First-principles data

Formula  Space group  System  Functional  Remark  Surface energy [J/m2]
Ti4WGe3  I4/mcm  (411) surface  DFT (r2SCAN)  -  2.08
Ag1 Mg3 O12 P3 Pd1  Imma, #74  (1 3 0) facet  r2SCAN+rVV10  perhaps lowered by a distortion  1.08
Cu4Te  P-3  (0001) surface  DFT (r2SCAN)  -  0.06
Pb15MoS16 (lead molybdenum sulfide)  I4/mmm, #139  (1 1 2) facet  r2SCAN+rVV10  -  0.48
K2Hf3Pd9As3P4  P-6  (10-10) surface  r2SCAN+rVV10  -  0.98
HgBeTe2 (mercury beryllium telluride)  I-42d, #122  (1 0 0) facet  r2SCAN+rVV10  -  0.51
B1 Br1 S1  Pca21, #29  (1 1 0) facet  r2SCAN+rVV10  -  0.24
Ag7RhP8N16  P2  (010) surface  DFT (r2SCAN)  may be polar  1.69
I1 N1 O4 Y4  P-3m1, #164  (0001) facet  r2SCAN+rVV10  -  0.39
Ru3IrGaGe3 (ruthenium iridium gallium germanide)  R3, #146  (10-10) facet  DFT (r2SCAN)  -  1.84
Fe-Pd-Cu compound Fe2PdCu  P4mm, #99  (0 0 1) facet  DFT (r2SCAN)  -  1.89
Al4 Cu5 Li1 Mg3 Se16 Zn4  P1, #1  (0 1 0) facet  DFT (r2SCAN)  -  0.47
ZrTe  P-6m2  (21-31) surface  DFT (r2SCAN)  -  0.95
Cu1 Ga2 Li4 S8 Sb1  Pmn21, #31  (1 2 0) facet  r2SCAN+rVV10  -  0.46
Mg12Zn3GaSe16 (magnesium zinc gallium selenide)  R3m, #160  (01-11) facet  DFT (r2SCAN)  -  0.64
Nb2GaC MAX phase  P63/mmc, #194  (10-11) facet  DFT (r2SCAN)  -  2.25
O3-NaTiO2  R-3m, #166  (10-17) facet  DFT (LDA)  -  1.04
Ca6Sn13Te20 (calcium tin telluride)  P4/mmm, #123  (1 0 1) facet  r2SCAN+rVV10  perhaps lowered by a distortion  0.37
Ir1 N8 Ni3 Se8 Zr8  R-3m, #166  (01-15) facet  DFT (r2SCAN)  -  0.93
HgSc2Se4  Fd-3m  (111) surface  DFT (r2SCAN)  -  0.55
B3 Si1  Imma, #74  (1 0 1) facet  DFT (r2SCAN)  -  2.21
Mo-Be compound MoBe2  I4/mmm, #139  (1 1 0) facet  DFT (r2SCAN)  -  2.31
KLuO2 (potassium lutetium oxide)  R-3m, #166  (10-14) facet  DFT (r2SCAN)  -  0.70
Pb2PdSn3O12 (lead palladium tin oxide)  Cmmm, #65  (0 2 1) facet  r2SCAN+rVV10  may be polar  1.65